crystal & space group & theory & cohesive energy [eV/atom] & observed \\
\hline
Li$_{4}$CdN$_{2}$ & R-3m & AFQMC & 2.821 & - \\
AsSBr & P21/m & AFQMC & 2.745 & - \\
CaF2 & Fm-3m & AFQMC & 5.448 & cohesive energy = 1548 kJ/mol (enthalpy of atomization) \\
LiAlS$_{2}$ & I-42d & AFQMC & 4.340 & - \\
CaCu$_{2}$S$_{2}$ & P-3m1 & AFQMC & 4.063 & - \\
Sr3AsIBr2 & P4/mmm & AFQMC & 3.717 & - \\
CuBiS2 & R-3m & AFQMC & 3.325 & - \\
α-PbO & P4/nmm & AFQMC & 4.295 & cohesive energy = 3.4214 eV per atom (red, 0 K) \\
Li$_{2}$GaBO$_{4}$ & I-4 & AFQMC & 5.314 & - \\
BaS$_{2}$ & I4/mcm & AFQMC & 4.304 & - \\
Ca$_{2}$SCl$_{2}$ & P-3m1 & AFQMC & 4.495 & - \\
CsNa$_{2}$F$_{3}$ & Immm & AFQMC & 3.822 & - \\
BaSiF6 & R-3 & AFQMC & 5.269 & - \\
NaIO$_{3}$ & R3m & AFQMC & 3.027 & - \\
Sr2GeO4 & I4/mmm & AFQMC & 5.305 & - \\
Rb2AlH5 & P4/mmm & AFQMC & 2.423 & - \\
HgTeSe$_{2}$ & C2/m & AFQMC & 2.166 & - \\
SiTe$_{2}$ & Ibam & AFQMC & 3.231 & - \\
Li$_{2}$GaAlO$_{4}$ & I-4 & AFQMC & 5.214 & - \\
zincblende GaN & F-43m & AFQMC & 4.576 & GaN (P63mc): cohesive energy = 206 kcal/mol (four-coordinate structure) \\
CaCdO$_{2}$ & R-3m & AFQMC & 4.375 & - \\
MgCdSi$_{2}$As$_{4}$ & I-4 & AFQMC & 3.284 & - \\
KLiCdO$_{2}$ & P3m1 & AFQMC & 3.322 & - \\
BaBi2S4 & R-3m & AFQMC & 3.652 & - \\
NaLiO$_{2}$ & P-6m2 & AFQMC & 3.253 & - \\
GaAl2As2Bi & Cm & AFQMC & 3.442 & - \\
TlAsF4 & C2 & AFQMC & 3.565 & - \\
SrGeN$_{2}$ & I-42d & AFQMC & 4.559 & - \\
tetragonal KN$_{3}$ & I4/mcm & AFQMC & 3.955 & - \\
GaB$_{4}$P$_{4}$Sb & I-4 & AFQMC & 4.639 & - \\
BeSe & P-3m1 & AFQMC & 3.962 & BeSe (F-43m): cohesive energy = 725 kJ/mol, or 3.76 eV per atom (heats of formation) \\
CaO$_{2}$ & Cmcm & AFQMC & 4.524 & - \\